The (010) surface of Cd2HgSeTe2 (Imm2) (9.2 Å film) was studied in PBE, where its mean nearest-neighbor separation equals 2.735 Å, its film thickness (nucleus to nucleus) equals 7.400 Å and its closest atom–atom distance equals 2.640 Å.
Within PBE+D3(BJ), a freestanding sheet of monoclinic SnSSe (P2/m) (3 layers) is found to have a mean nearest-neighbor separation of 2.637 Å, a vertical distance between the top and bottom atoms of 15.15 Å and an average layer-to-layer distance of 5.953 Å.
Within PBEsol, a slab cut parallel to the (001) plane of Al (about 10 Å thick, with Ag for the outermost Al) is found to have a mean nearest-neighbor separation of 2.749 Å, a vertical distance between the top and bottom atoms of 7.775 Å and a shortest interatomic distance between a substituted site and the remainder of the film of 2.727 Å.
Within PBEsol, a (010) film of PtGe2 (about 12 Å thick, with Pb for the outermost Ge) is found to have a mean nearest-neighbor separation of 2.525 Å, a vertical distance between the top and bottom atoms of 11.97 Å and a shortest interatomic distance between a substituted site and the remainder of the film of 2.836 Å.
A freestanding sheet of beta-GaS (4 layers) was studied in PBE+D3(BJ), where its mean nearest-neighbor separation equals 2.356 Å, its vertical distance between the top and bottom atoms equals 27.94 Å and its average layer-to-layer distance equals 7.759 Å.
Within LDA, monoclinic Cu2InAlO4 (010) (C2/m) (6.0 Å film) is found to have a mean nearest-neighbor separation of 1.838 Å, a film thickness (nucleus to nucleus) of 4.672 Å and a closest atom–atom distance of 1.751 Å.
The (001) surface of B33 ZrNi (Cmcm) (6.1 Å film) was studied in PBE, where its mean nearest-neighbor separation equals 2.580 Å, its film thickness (nucleus to nucleus) equals 3.874 Å and its closest atom–atom distance equals 2.568 Å.
α-LiAlO2 (11-20) (12.7 Å film) was studied in PBE, where its mean nearest-neighbor separation equals 1.917 Å, its film thickness (nucleus to nucleus) equals 11.34 Å and its closest atom–atom distance equals 1.776 Å.
trigonal MnFeCo (11-20) (P3m1) (4.8 Å film) was studied in LDA (remark: doubtful), where its mean nearest-neighbor separation equals 2.259 Å, its film thickness (nucleus to nucleus) equals 3.297 Å and its closest atom–atom distance equals 2.249 Å.
trigonal Al3NP2 (11-20) (P3m1) (5.4 Å film) was studied in PBEsol, where its mean nearest-neighbor separation equals 2.094 Å, its film thickness (nucleus to nucleus) equals 4.349 Å and its closest atom–atom distance equals 1.814 Å.
Within PBE, hexagonal PtAg (11-20) (P-6m2) (7.0 Å film) is found to have a mean nearest-neighbor separation of 2.703 Å, a film thickness (nucleus to nucleus) of 5.788 Å and a closest atom–atom distance of 2.579 Å.
The (111) surface of Nb (Im-3m) (13.2 Å film) was studied in PBEsol, where its mean nearest-neighbor separation equals 2.716 Å, its film thickness (nucleus to nucleus) equals 11.61 Å and its closest atom–atom distance equals 2.559 Å.